DFT results

## indium gallium tin oxide In6GaSnO12 in R-3
r2SCAN meta-GGA results
density ρ: 6.90 g/cc
energy relative to competing phases: 65 meV per atom
energy of cohesion: 4.52 eV per atom
electronic density of states at the Fermi level N(EF): 0.05 per eV per atom

## intermetallic AuHgCd in P3m1
r²SCAN+rVV10 results
volume per atom: 20.4 Å³ per atom